With PBEsol, we obtain for Mg₂AsN₃ (No. 36) a bulk modulus B0 of 137 GPa.
Calculations on Ga₅N₃P₂ (No. 160) with PET-OMat-S (machine-learned potential) yield a bulk modulus B0 of 107 GPa.
With PBEsol, we obtain for Ru₂CuAl (No. 123) a bulk modulus B0 of 234 GPa.
Calculations on MgCdZn₄Te₆ (No. 156) with PBEsol yield a bulk modulus B0 of 45 GPa.
With LDA, we obtain for InAl2AsSb2 (P3m1) a bulk modulus B0 of 56 GPa.
With r2SCAN, we obtain for ZrGe₂O₆ (No. 162) a bulk modulus B0 of 235 GPa.
With MACE-MPA-0 (machine-learned potential), we obtain for ordered In₀.₅Al₀.₅Te (No. 166) a bulk modulus B0 of 35 GPa.
Calculations on MgSrCu2 (P63/mmc) with PET-OMat-S (machine-learned potential) yield a bulk modulus B0 of 37 GPa.
With r2SCAN, we obtain for LuSbS (No. 139) a bulk modulus B0 of 81 GPa.
With PET-OMAD-S (machine-learned potential), we obtain for BaCaCu (No. 107) a bulk modulus B0 of 21 GPa.
Calculations on PrNiB2 (Amm2) with MACE-MPA-0 (machine-learned potential) (remark: not the ground state; doubtful: it relaxed to a cell whose proportions differ from the given one's by over 8%) yield a bulk modulus B0 of 120 GPa.
With PBEsol, we obtain for Cs₂TlVSe₄ (No. 121) a bulk modulus B0 of 18 GPa.